Computed values

Q: What does ωB97M-V/SMD//B3LYP-D4 give for the second transition state in the aqueous cleavage of the Sc-O bond of Sc(OH)2(H2O)-OSi(OH)3 (a cluster model of a silicate of Sc) by HF2⁻ (3 further explicit waters, etchant at 1 mol/L, a path on which the metal first binds the new group; at this point: Sc-F forms)?
A: The Wiberg bond index of the Sc–O bond to the leaving group is 0.59, the IAO partial charge of the central Sc is 1.38 e, the q_IAO(leaving O) is -1.03 e and the Wiberg index for the partially formed Sc-F bond is 0.06.